gaseous NiO2, name: nickel dioxide; PBE0-D3(BJ)//ωB97X-D3(BJ) (remark: the singlet is spin-contaminated, so the true gap may differ much; a ground state's spin is unsure); relative electronic energy of the singlet (quintet = 0): 0.30 eV
PF3* dissociation to PF2* + F* at the (111) surface of rhodium; rev-vdW-DF2; r(P···F) of the scissile bond in the transition structure: 2.23 Å; magnitude of the imaginary frequency at the transition state in the rigid-slab approximation: 192 cm-1; Q_ads^TS (Bader, net): -0.37 e; ZPE correction to Ea,fwd: -0.06 eV
amorphous oxide of In and Zn in the atomic ratio 1:1, Zn atom (bonded to 5 O; 3.98 Å from the defect) at interstitial H (charge -1; as H on metal; nearest metals Zn at 1.8 Å, In at 1.9 Å, Zn at 2.0 Å, Zn at 3.0 Å and In at 3.1 Å); r²SCAN (remark: not checked against measurements; a learned potential made the glass; it may ionize in a larger cell; usually not the lowest form at this charge; without the cell's charged background, about 0.2 eV higher per unit of positive charge; with the core hole its sign may differ); initial-state Zn 1s binding energy relative to the average for zinc in the defect-free film: -0.32 eV; Zn 1s binding energy shift in the initial-state approximation, relative to the same atom without the defect: -0.04 eV
β-gallium sesquioxide [C2/m, No. 12], Ga-site C, Wyckoff letter i, multiplicity 4, bonded to 4 O, mean bond length 1.85 Å; r2SCAN with HSE06 band edges (remark: this method missed its lab check); most positive stable charge: 1 e; lowest stable charge state: 0.00 e